First-principles data

HSE06 ΔSCF on r2SCAN+rVV10 geometries run on non-crystalline InGaZnO₄ carrying 6.9 OH per nm² of surface, Ta atom (bonded to 5 Cl, and to O of the surface) of intact adsorbed TaCl5, areal coverage of 0.86 per square nanometer (remark: not checked against measurements; one small patch, and a learned potential made the glass; the surface is metastable, as it has a lower form; at best metastable, as a reacted form is lower; a bond of the surface opens; less sure, as electrons probably drifted into a level that the hole pulls down; less sure for a transition metal in a compound) finished: core-level Ta 4f7/2 binding-energy shift (relative to Ta bonded to 5 Cl in gaseous TaCl5) = -2.41 eV
dielectric-dependent range-separated hybrid r2SCAN run on Bi-for-S substitution in a freestanding 2H-phase MoS₂ monolayer (remark: such values missed their lab check) finished: transition level above valence band (+1/0) = 0.48 eV, transition level below conduction band (+1/0) = 2.27 eV, transition level relative to the vacuum level (+1/0) = -6.18 eV, transition level above valence band (0/-1) = 1.41 eV, transition level below conduction band (0/-1) = 1.34 eV, transition level relative to the vacuum level (0/-1) = -5.25 eV
RPBE//r2SCAN+rVV10 run on otherwise hydrogen-covered (0001) face of 4H-SiC with bilayer steps, reaction H(g) + SiH3* → SiH2* + H2(g) (abstraction by a radical) at a surface C atom at a step's edge, with an H-terminated C neighbour, 2.62 nm² supercell (remark: not checked against measurements) finished: reaction energy (from the separated reactants to the separated products) = -0.85 eV, reaction energy (from the separated reactants to the adsorbed products, before desorption) = -0.85 eV, desorption energy of the gaseous product = 0.00 eV
LAK on r2SCAN geometries run on a-Ga₂O₃, Ga atom (neighbours O at 1.83, 1.88, 1.93, 1.95 and 2.14 Å; nearest metal Ga at 2.91 Å; 3.73 Å from the defect) at interstitial H (charge 0; as a hydroxyl; nearest metals Ga at 2.2 Å, Ga at 2.6 Å, Ga at 2.7 Å, Ga at 2.7 Å and Ga at 2.7 Å) (remark: not checked against measurements; a learned potential made the glass; the isotropic part lacks core polarization; this form is never the stable one in HSE06) finished: isotropic ⁶⁹Ga hyperfine coupling = -21.5 MHz, principal ⁶⁹Ga hyperfine value (smallest in size) = -21.1 MHz, principal ⁶⁹Ga hyperfine value (middle in size) = -21.2 MHz, principal ⁶⁹Ga hyperfine value (largest in size) = -22.1 MHz
harmonic transition-state theory on rev-vdW-DF2 run on the reaction Cu(acac)2* → Cu(CH3C(O)CHC(CH2)O)(acac)* + H* on Cu(111), acac: acetylacetonate (remark: this method missed its lab check on barriers) finished: log10 of the forward rate constant in s⁻¹ (200 °C) = 2.1, log10 of the forward rate constant in s⁻¹ (300 °C) = 3.9, log10 of the forward rate constant in s⁻¹ (400 °C) = 5.1, log10 of the backward rate constant in s⁻¹ (300 °C, per site at unit coverages) = 5.1, log10 of the reaction probability per collision from the gas (300 °C) = -0.7
LAK on r2SCAN geometries run on amorphous In-Ga-O with In:Ga = 1:1, Ga atom (bonded to 4 O; 2.88 Å from the defect) at interstitial H (charge +1; as a hydroxyl; nearest metals In at 2.6 Å, In at 2.7 Å, Ga at 2.8 Å, In at 2.8 Å and Ga at 2.9 Å) (remark: such values missed their lab check; a learned potential made the glass; the sign means little, as η is near 1) finished: quadrupole coupling C_Q of ⁷¹Ga = 17.4 MHz
r2SCAN with HSE06 band edges run on α-quartz silica (No. 154), Pt-on-Si substitution, best-case growth conditions for incorporation, μ_Pt = 0 eV and μ_Si = -6.86 eV with the elemental standard states as zero (remark: not converged with the cell's size; not checked against measurements) finished: formation energy with Fermi level at valence band top (charge +1) = 2.73 eV, formation energy with Fermi level at valence band top (charge 0) = 4.44 eV, formation energy with Fermi level at valence band top (charge -1) = 8.16 eV, formation energy with Fermi level at valence band top (charge -2) = 13.67 eV, formation energy with Fermi level in mid gap = 4.26 eV
r2SCAN+rVV10 run on threefold-coordinated Ge atom bonded to two Ge and one O, close to the GeO₂/Ge(001) interface, 0.9 Å into the Ge from interface 1, total charge 0, reaction: Ge• + H2O → Ge-OH + H (remark: one path at one site in one model; the released atom ends up bonded, not free; an end point may not be fully relaxed; more than one step, with one saddle converged; the path dips below its start; not checked against measurements) finished: forward barrier = 1.59 eV
r2SCAN + Boltzmann transport run on Si-terminated fluorite CoSi2(111) with 4.1 O atoms per nm², deposited at random and annealed, mean of 2 samples, cut with its top layer 0.77 Å above the next (Co) layer, 147 Å² surface cell (remark: this method missed its lab check on pure metals) finished: diffuseness 1 - p of electron scattering (share of drift momentum lost, 0 if specular) = 0.791, added resistivity times thickness per surface of a thick film = 14.93 μΩ cm nm
PBE0-D3(BJ)//ωB97X-D3(BJ) run on C₂HF₃ + H⁻ channel of DEA to gaseous CHF₂CHF, parent molecule: 1,2,2-trifluoroethyl radical (remark: not checked against measurements) finished: thermochemical threshold energy at 0 K = 1.28 eV
r2SCAN run on hexagonal MoP (molybdenum phosphide) (No. 187), unsupported (0001) film with a thickness of 1.11 nm, made, 7 atomic layers, P-terminated on both sides, T = 300 K, transport along [1-100] (remark: not checked against measurements; very sensitive to the Fermi level) finished: ballistic conductance per width (Fermi level shifted by -0.2 eV) = 8.11 G₀/nm, ballistic conductance per width (Fermi level shifted by -0.1 eV) = 4.45 G₀/nm, ballistic conductance per width (Fermi level shifted by +0.1 eV) = 5.66 G₀/nm, ballistic conductance per width (Fermi level shifted by +0.2 eV) = 8.01 G₀/nm
PBE0-D3(BJ)/SMD//B3LYP-D4 run on the aqueous cleavage of the Ga-O bond of [Ga(H2O)5-OH2]³⁺ by water, 3 further explicit waters, in pure water, water exchange (remark: this method missed its lab check; the change with temperature is unreliable; continuum solvation is poor at so high a charge; ωB97M-V's barriers on metals are below measured ones) finished: log10 of the Eyring rate per bond in s⁻¹ (80 °C, in pure water) = 6.0, log10 of the Eyring rate per bond in s⁻¹ (160 °C, in pure water) = 7.2